First-principles data

Zn$_{2}$GeMo$_{2}$O$_{8}$ [P6$_{3}$cm, no. 185]
functional: hybrid DFT (HSE06)
calculated band gap E$_{g}$: 3.01 eV

ZnCaNCl [Cmcm, no. 63]
functional: DFT (r2SCAN)
net spin moment: 0.00 μB per atom

CuRhO2 [P63/mmc]
functional: DFT (r2SCAN)
density ρ: 7.04 g/cm3
energy above the lowest-energy combination of other phases: -36 meV atom⁻¹
E$_{coh}$ per atom: 4.56 eV/atom

RhLiH$_{2}$ [P4/mmm, no. 123]
functional: DFT (r2SCAN)
calculated band gap E$_{g}$: 0.00 eV

SnCaP$_{2}$Se$_{6}$ [P2$_{1}$, no. 4]
functional: hybrid DFT (HSE06)
calculated minimum direct band gap: 2.52 eV

MnCaAsH [R-3m, no. 166]
functional: DFT (r2SCAN)
density ρ: 3.77 g/cm3
energy above the lowest-energy combination of other phases: 83 meV atom⁻¹
E$_{coh}$ per atom: 3.41 eV/atom

Al$_{3}$CuMg$_{3}$Si$_{2}$ [P-62m, no. 189]
functional: DFT (PBEsol)
electron-phonon resistivity at 300 K: 16.0 μΩ·cm

uranium zirconium carbide UZr₂C₃ [Immm]
functional: phonons alone in r2SCAN, at 300 K
r2SCAN electron mean free path at 300 K: 8.3 nm